Computed values

formula  space group  case  method  remark  result
bare Ta(110) slab  -  C atom (in C4F2; bonded to F and C, and to 3 Ta of the surface) of reacted hexafluorobutadiene (split into 4 × F (on Ta) and C4F2 (on Ta)), θ = 0.81 nm⁻²  PBEsol ΔSCF on r2SCAN+rVV10 geometries  not checked against measurements; other products may be lower  core-level C 1s binding-energy shift (relative to C bonded to 2 F and C in gaseous C4F6, after adding the adsorbate-free surface's work function) -5.72 eV
Al$_{7}$BN$_{8}$  Cm  Ca dopant on a B site, atomically ordered alloy, growth limit most favourable to defect formation, calcium and boron chemical potentials of -1.53 and -1.72 eV, respectively, measured from the elements  r2SCAN with HSE06 band edges  the host itself is unstable; the chemical potentials are unsure; not converged with the cell's size; not checked against measurements  formation energy with Fermi level at valence band top (charge -1) 1.53 eV; formation energy with Fermi level in mid gap -1.01 eV
NbAl$_{3}$ (niobium trialuminide)  I4/mmm  D0_22, constant P = −2 GPa, tension ∥ [001], other stress components relaxed, stress and strain relative to the hydrostatic reference  r²SCAN  not checked against measurements; approximate; only a few wavevectors were tested  true stress at the first instability (by a soft phonon) 27.5 GPa; engineering tensile strain at the first instability 15.8 %
perovskite CaTiO$_{3}$ with 1 Ca replaced by Na and 1 Ti by Nb in a supercell of 8 formula units  -  space group P1, single quasi-random configuration, relaxed stress-free cell, referred to pseudocubic axes a ≤ b ≤ c  PBEsol on r2SCAN+rVV10 geometries  not checked against measurements  mean Born effective charge of Ti along a 6.94 e; mean Born effective charge of Ti along b 6.84 e; mean Born effective charge of Ti along c 6.65 e; mean Born effective charge of Nb along a 7.89 e; mean Born effective charge of Nb along b 7.71 e; mean Born effective charge of Nb along c 7.83 e
amorphous In-Ga-Zn oxide (In:Ga:Zn = 2:1:1)  -  In atom (bonded to 5 O and 1 H; to 5 O without the defect; 2.08 Å from the defect) at interstitial H (charge -1; as H on metal; nearest metals In at 1.8 Å, In at 2.1 Å, In at 2.8 Å, Ga at 3.1 Å and In at 3.2 Å)  HSE06 on r2SCAN geometries  such values missed their lab check, which had only other elements; a learned potential made the glass; usually not the lowest form at this charge  quadrupole coupling C_Q of ¹¹⁵In -138 MHz
ZB indium(III) phosphide  -  O dopant on a P site neighboring a missing In atom, charge -1, spin 1/2, about Cs symmetry, nucleus: P with 4 In at 2.56 to 2.58 Å, 4.06 Å from the atom with the most spin, mean of 2 alike  HSE  the isotropic part lacks core polarization  principal ³¹P hyperfine value (smallest in size) 16.6 MHz; principal ³¹P hyperfine value (middle in size) 17.3 MHz; principal ³¹P hyperfine value (largest in size) 62.8 MHz
TiAl$_{3}$ (titanium trialuminide)  I4/mmm  I diffusing interstitially, stable configuration: substitutional I on the Al sublattice plus the ejected Al atom  r2SCAN+rVV10 on rescaled r2SCAN geometries  not checked against measurements; the lowest interstitial has a host atom off its site, which may take a high barrier to reach; a lower, broken-up form of the interstitial isn't counted; the small cell strains the saddle, raising its energy; a lower path may have been missed; reaching this path from the most stable site may cost more  migration barrier for diffusion in three dimensions (without zero-point energy) 2.41 eV; migration barrier for diffusion in three dimensions (with zero-point energy from r2SCAN) 2.40 eV
reaction Ru(cymene)(tmm)* → Ru(cyclo[C(CH(CH3)2)CHCHC(CH2)CHCH])(tmm)* + H* on Ru(0001) precovered with 3.8 NH per nm²  -  1.59 nm² cell, cymene: p-cymene, tmm: trimethylenemethane  r2SCAN+rVV10//rev-vdW-DF2  the same calculation in rev-vdW-DF2 missed its lab check on clean surfaces' barriers; any barrier to entering the layer is left out  energy of the transition state relative to the gas-phase reactant -1.14 eV
a shorted capacitor of tetragonal (P4mm) PbTiO3 (001) between Ni-ended NiAl(001) electrodes  -  16 cation planes thick, ending in TiO2 below and PbO above, CsCl-type NiAl strained to fit the film, abrupt single-domain model, polarized away from the top interface, at the interface that the polarization points away from  r2SCAN+rVV10  not checked against measurements  distance from the film's outermost cations to the electrode's first plane 2.38 Å; buckling of the electrode's first plane 0.26 Å; Bader charge of the nearer half of the electrode 1.60 e/nm²; mean Bader charge of the film's outermost O -1.21 e; greatest height of the film's O beyond its outermost cations 0.37 Å
(2×1)-reconstructed Si$_{0.5}$Ge$_{0.5}$(100) surface with one H bonded to each dimer atom and 2.4 HCl per nm² added afterward  -  recoil ejection of Cl from the surface, kick along the outward normal to the Cl atom, which has 1 Cl-Si bond to the surface and is outermost, 1.22 nm² cell at 0 K, one trajectory after a recoil of 4.203 eV, the departing fragment being the kicked atoms with any ligands that hung on them, less any that have broken away  r2SCAN molecular dynamics  -  rise of the departing fragment (at 10.71 fs) 0.50 Å; rise of the departing fragment (at 23.46 fs) 1.02 Å; rise of the departing fragment (at 38.86 fs) 1.51 Å; rise of the departing fragment (at 69.66 fs) 2.01 Å; rise of the departing fragment (at 131.26 fs) 2.50 Å; rise of the departing fragment (at 243.46 fs) 3.00 Å
the reaction MoH2(EtCp)2* → MoH2(EtCp)* + (EtCp)* on Mo(110) precovered with 1.7 (EtCp) per nm²  -  1.75 nm² cell  RPBE//rev-vdW-DF2  an adsorbate's ring lies on the surface, and has nearly left its metal; only an estimate, as no saddle converged  activation barrier from the adsorbed reactant 0.79 eV
(101) surface of α-cristobalite SiO$_{2}$ with 4.9 Q³ silanols/nm²  -  band of the Si-O stretch of OH bonded to Si (mixed with the motion of the slab's own bonds; one mode per cell) at the reacting site before the step O-MoCl4* + H2S → O-MoCl3(SH)* + HCl (earlier: MoCl5 binds at O-H and loses Cl as HCl), cell area 1.6 nm²  rev-vdW-DF2  such values missed their lab check in r2SCAN+rVV10  harmonic wavenumber 877 cm-1
gaseous Fe(OAc)3  -  name: tris(acetato)iron  ωB97M-V//ωB97X-D3(BJ)  not checked against measurements  vertical ionization energy 10.13 eV; adiabatic ionization energy 9.37 eV; vertical electron affinity 1.97 eV; adiabatic electron affinity 2.62 eV; anion vertical detachment energy 3.44 eV
aqueous Si(OH)$_{2}$F-OSi(OH)$_{3}$ + HF$_{2}$⁻ reaction (Si–O cleavage, SiO$_{2}$ cluster model)  -  no added explicit water, 1 mol L⁻¹ etchant, associative reaction path  DLPNO-CCSD(T)/CBS//B3LYP-D4 plus ωB97M-V/SMD solvation  this method missed its lab check; with so few waters the barrier may be far off  Gibbs energy barrier at 25 °C (largest rise from the reactants or any minimum reached first) 39.4 kJ/mol; log10 of the Eyring rate per bond in s⁻¹ (25 °C, 1 mol/L of etchant) 5.9
the reaction Rh(acac)(cod)* → Rh(cyclo[CH2CH2CHCHCH2CHCHCH])(acac)* + H* on Rh(211) precovered with 7.3 CO per nm²  -  1.78 nm² cell, acac: acetylacetonate, cod: 1,5-cyclooctadiene  optB88-vdW//rev-vdW-DF2  the same calculation in rev-vdW-DF2 missed its lab check on clean surfaces' barriers; any barrier to entering the layer is left out  energy of the transition state relative to the gas-phase reactant -0.53 eV
InAs (indium(III) arsenide)  F-43m  compressed along the [100] axis, cell otherwise free to relax  r²SCAN  -  strain energy (at 12% compressive strain) 55.5 meV/atom; strain energy (at 14% compressive strain) 73.3 meV/atom; strain energy (at 16% compressive strain) 92.7 meV/atom; strain energy (at 18% compressive strain) 113.8 meV/atom; strain energy (at 20% compressive strain) 136.3 meV/atom; strain energy (at 22% compressive strain) 159.9 meV/atom